{"formula": "Ca2CuCoN2", "sg": "Pmmm", "case": "double counting: fixed, bands: pbesol, kelvin: 600", "xc": "PBEsol+DMFT at 600 K with a fixed double counting", "magnetic-ion contribution to the states at the poorer edge of the DMFT gap (0 if there is no gap or a wide band sets it) [%]": 0.00}
{"formula": "YCo intermetallic", "sg": "I41/amd", "case": "double counting: fixed, kelvin: 600", "xc": "r²SCAN+DMFT at 600 K with a fixed double counting", "magnetic-ion contribution to the states at the poorer edge of the DMFT gap (0 if there is no gap or a wide band sets it) [%]": 0.00}
{"formula": "barium technetium oxide BaTcO3", "sg": "Pm-3m", "case": "double counting: following, bands: r2scan, kelvin: 600", "xc": "r²SCAN+DMFT at 600 K", "magnetic-ion contribution to the states at the poorer edge of the DMFT gap (0 if there is no gap or a wide band sets it) [%]": 69}
{"formula": "GdTi4Fe5 intermetallic", "sg": "P4/m", "case": "double counting: fixed, bands: r2scan, kelvin: 600", "xc": "r²SCAN+DMFT at 600 K with a fixed double counting", "magnetic-ion contribution to the states at the poorer edge of the DMFT gap (0 if there is no gap or a wide band sets it) [%]": 0.00}
{"formula": "yttrium iron gallium carbide YFe2GaC", "sg": "Cmcm", "case": "u: 4.9, j: 0.64, double counting: fixed, bands: pbesol, kelvin: 600", "xc": "PBEsol+DMFT at 600 K with U = 4.9 eV, J = 0.64 eV and a fixed double counting", "magnetic-ion contribution to the states at the poorer edge of the DMFT gap (0 if there is no gap or a wide band sets it) [%]": 0.00}
{"formula": "copper metasilicate (CuSiO3)", "sg": "Cmc21", "xc": "PBEsol+DMFT at 600 K", "magnetic-ion contribution to the states at the poorer edge of the DMFT gap (0 if there is no gap or a wide band sets it) [%]": 44}
{"formula": "TiCo7 intermetallic", "sg": "Fm-3m", "case": "double counting: fixed, bands: pbesol, kelvin: 600", "xc": "PBEsol+DMFT at 600 K with a fixed double counting", "magnetic-ion contribution to the states at the poorer edge of the DMFT gap (0 if there is no gap or a wide band sets it) [%]": 0.00}
{"formula": "cobalt dioxide (CoO2)", "sg": "Pa-3", "case": "double counting: following, kelvin: 600", "xc": "PBEsol+DMFT at 600 K", "magnetic-ion contribution to the states at the poorer edge of the DMFT gap (0 if there is no gap or a wide band sets it) [%]": 85}